{"compound": "Cu2AlInBr8", "space_group": "C2, No. 5", "system": "(1+1) SL", "method": "DFT-HSE06", "average distance between In and its 4 nearest neighbours [Å]": 2.531, "average distance between Al and its 4 nearest neighbours [Å]": 2.319}